{"formula": "rhombohedral magnesium hafnate(0001) surface", "sg": "#148", "xc": "r²SCAN+rVV10", "remark": "about 1.4 eV more on a face of like energy", "ionization potential (semilocal DFT) [eV]": 6.01, "electron affinity χ from a semilocal functional [eV]": 0.42}
{"formula": "orthorhombic InSbSe(0 0 1) surface", "sg": "#62", "xc": "r²SCAN+rVV10", "ionization potential (semilocal DFT) [eV]": 5.66, "electron affinity χ from a semilocal functional [eV]": 4.78}
{"formula": "zinc-blende gallium(III) arsenide(1 1 0) surface", "case": "against: water", "xc": "r²SCAN", "ionization potential (semilocal DFT) [eV]": 5.12, "electron affinity χ from a semilocal functional [eV]": 4.17, "experiment": "ionisation energy = 5.48 eV (single crystal, (110) face, 1x1 surface), electron affinity = 4.07 eV (single crystal, (110) face, photoelectric threshold minus gap)"}
{"formula": "high-temperature barium metasilicate(1 1 0) surface", "xc": "r²SCAN", "ionization potential (semilocal DFT) [eV]": 6.92, "electron affinity χ from a semilocal functional [eV]": 1.56}